Computed values

hybrid DFT (HSE06) predicts that tin tetrachloride (P4̄3m) has a theoretical minimum direct band gap of 4.11 eV.
DD-r²SCANH with spin-orbit coupling gives Cs₂KSbCl₆ (Fm3̄m) a theoretical electronic band gap of 5.5 eV.
DFT-PBE predicts that BaPt₂ (Fd3̄m) has a V/N of 22 Å3/atom.
r²SCAN+rVV10 gives TlNdTe₂ (R3̄m) (remark: without LO-TO splitting) a highest optical phonon frequency at Γ of 141 1/cm.
an independent-particle absorption spectrum (r²SCAN+rVV10, shifted to HSE06's gap) gives Li2S2 (P63/mmc) an optical birefringence at 589 nm of 0.608, a refractive index at a wavelength of 589 nm of 2.40 and a theoretical energy of the absorption threshold above the fundamental gap of 0.08 eV.
r²SCAN+rVV10 gives sodium tetrathiovanadate (P4̄2₁c) a V/N of 21 Å3/atom.
DFT (r2SCAN) predicts that Ba₃O₂(O₂) (Imm2) has a density of 5.61 g/cm3, an energy above the convex hull of competing phases of 17 meV/atom and an atomization energy per atom of 4.95 eV per atom.
r²SCAN+rVV10 predicts that TlPb3Te3I (Pm-3m) has a density of 7.92 g/cm3, an energy above the convex hull of competing phases of 166 meV/atom, an atomization energy per atom of 2.96 eV per atom and a DOS at the Fermi level of 0.07 per eV per atom.
DFT (r2SCAN) predicts that Zr₃NbFe₈ (R3m) has a density of 7.71 g/cm3, an energy above the convex hull of competing phases of 15 meV/atom, an atomization energy per atom of 5.21 eV per atom and a DOS at the Fermi level of 0.68 per eV per atom.
DFT (r2SCAN) gives HgCdGeTe₄ (I4̄) a r2SCAN starting-point direct band gap of 0.79 eV.
DFT (r2SCAN) predicts that Ba₃Ga₃VSi₂O₁₄ (P321) has an enthalpy of formation of -2.8 eV per atom.
Boltzmann equation in PET-MAD, on a structure that the potential relaxed and DFT didn't gives K₃AuGe₄ (Pmmn) (temperature: 300) a MLIP-BTE ⟨κ_lat⟩ at 300 K of 0.67 W/m-K, a lattice thermal conductivity along the most conductive direction at 300 K from the Boltzmann transport equation with a machine-learned potential of 0.98 W/m-K, a κL along the lowest-κ direction at 300 K (MLIP, BTE) of 0.46 W/m-K, a ratio of largest to smallest principal lattice thermal conductivity at 300 K from the phonon Boltzmann equation with a machine-learnt potential of 2.13, a mean phonon thermal conductivity κph at 300 K for isotopically pure material (Boltzmann transport, machine-learned force field) of 0.67 W/m-K and a MLIP-predicted mean relative line width of the phonon modes at 300 K from the Peierls-Boltzmann equation of 5.6 %.
r²SCAN+rVV10 predicts that PtTeSe (P3m1) has a V/N of 23 Å3/atom.
DFT (r2SCAN) predicts that Tl₂CaO₄ (Cmcm) (remark: without LO-TO splitting) has a highest optical phonon frequency at Γ of 561 1/cm.
DD-r²SCANH with spin-orbit coupling gives Tl2MoO2F4 (Cm) a DD-r²SCANH Eg(min. direct) − Eg(fundamental) of 0.23 eV.
r²SCAN+rVV10 predicts that RbK₂PdF₅ (Pnma) has a density of 3.58 g/cm3, an energy above the convex hull of competing phases of 23 meV/atom and an atomization energy per atom of 3.79 eV per atom.